formula	space group	case	method	remark	energy of substitution [eV]
YNi5	P6/mmm	Ca substituting for Y, 1 in 6	MACE-MPA-0 (machine-learned potential)	-	1.26
Mg₃CdZn₂O₆	No. 156	bismuth on the magnesium site (site 3 of 3), 1 of 9 replaced	DFT (PBE)	-	4.84
Re₂N	No. 194	carbon on the nitrogen site, 1 of 8 replaced	DFT (PBE)	doubtful: it includes the strain energy of another functional's geometry	-0.35
MgZnSnGeO6	R3	Al substituting for Zn, 1 in 4	PET-OMat-S (machine-learned potential)	-	-2.53
fcc Au	-	aluminum on a lattice site, 1 of 27 replaced	PBE+D3(BJ)	doubtful: it includes the strain energy of another functional's geometry	-1.18
Na2WO4	Fd-3m	V substituting for W, 1 in 4	r2SCAN meta-GGA	doubtful: it includes the strain energy of another functional's geometry	1.91
SnGe₂	No. 156	manganese on the tin site (site 2 of 2), 1 of 8 replaced	DFT (PBEsol)	-	1.57
WTaSeTe₃	No. 156	vanadium on the tungsten site, 1 of 4 replaced	rev-vdW-DF2	-	-0.67
CoNiSi₄	No. 59	antimony on the silicon site (10-fold site), 1 of 16 replaced	SevenNet-l3i5 (machine-learned potential)	-	1.61
BaGa₂H₂	No. 164	silicon on the gallium site, 1 of 12 replaced	DFT (PBEsol)	-	0.33
ZrSSe	No. 74	chlorine on the selenium site, 1 of 8 replaced	MACE-MPA-0 (machine-learned potential)	-	-1.21
Ti4Cu2O	F-43m	Zn substituting for Cu (6-fold site), 1 in 8	MACE-MPA-0 (machine-learned potential)	-	-0.08
Ga₃Al₃P₅As	No. 1	tin on the aluminum site (next to 2 As and 2 P), 1 of 6 replaced	DFT (PBE)	doubtful	1.97
face-centered cubic Ag	-	gold on a lattice site, 1 of 27 replaced	PET-OMAD-S (machine-learned potential)	-	-0.15
Ge₃N₄	No. 220	carbon on the nitrogen site, 1 of 16 replaced	rVV10	doubtful: it includes the strain energy of another functional's geometry	2.06
KO₄Br	No. 88	rubidium on the potassium site, 1 of 4 replaced	DFT (PBEsol)	-	0.00
TaMoS₂Se₂	No. 187	niobium on the tantalum site, 1 of 4 replaced	DFT (PBEsol)	doubtful: it includes the strain energy of another functional's geometry	0.04
SrCuOS	Pm	As substituting for S (next to 1 Cu), 1 in 8	AM05	doubtful: it includes the strain energy of another functional's geometry	0.93
In₃GaSe₄	No. 156	chlorine on the selenium site (site 1 of 4), 1 of 16 replaced	PET-OMat-S+D3(BJ) (machine-learned potential)	-	-0.29
Hf₂VTiSi₄	No. 6	molybdenum on the vanadium site, 1 of 4 replaced	DFT (PBEsol)	-	0.21
NbMoS₂Se₂	No. 187	vanadium on the molybdenum site, 1 of 4 replaced	MACE-MPA-0 (machine-learned potential)	doubtful: it includes the strain energy of another functional's geometry	0.15
SbVS₄	No. 187	molybdenum on the vanadium site, 1 of 4 replaced	PET-OMat-S (machine-learned potential)	doubtful: it includes the strain energy of another functional's geometry	0.17
HfSnS₄	No. 74	bromine on the sulfur site (next to 2 Hf and 1 Sn), 1 of 16 replaced	r2SCAN meta-GGA	-	-0.46
Pb4SSe3	R-3m	As substituting for Se (site 1 of 2), 1 in 12	PET-OMat-S (machine-learned potential)	-	1.43